Computed values

## SrTa4O11 (space group P6322), at 4 GPa
HSE06 results
(V − V_0)/V_0: -2.027 %

## CoAg (space group R-3m), at 8 GPa
PBEsol results
(V − V_0)/V_0: -4.486 %

## 1T-VS2, at 6 GPa
r2SCAN+D3(BJ) results
(V − V_0)/V_0: -9.193 %

## Ti2ZrRuN4 (space group P-6m2), at 6 GPa
r²SCAN results
(V − V_0)/V_0: -2.300 %

## C6H13ClN2 (space group Cmc21), at 2 GPa
r2SCAN+D3(BJ) results
(V − V_0)/V_0: -10.32 %

## Nb3Sb2 (space group R-3m), at 4 GPa
r²SCAN results
(V − V_0)/V_0: -2.919 %

## Sr2CaPBi (space group P4/mmm), at 6 GPa
HSE06 results
(V − V_0)/V_0: -12.39 %

## V2MoNi (space group P4/mmm), at 1.5 GPa
r²SCAN results
(V − V_0)/V_0: -0.660 %

## InGa7Se7S (space group P3m1), at 4.5 GPa
r2SCAN+D3(BJ) results
(V − V_0)/V_0: -9.719 %

## Pb4Fe3O8Cl (space group P4/mmm), at 6 GPa
r²SCAN results
(V − V_0)/V_0: -5.471 %

## C11H12FIN4O3 (space group P1), at 1 GPa
r2SCAN+D3(BJ) results
(V − V_0)/V_0: -6.328 %

## Ge2Sn3ZnO6 (space group P4mm), at 0.5 GPa
r2SCAN+rVV10 results
(V − V_0)/V_0: -1.521 %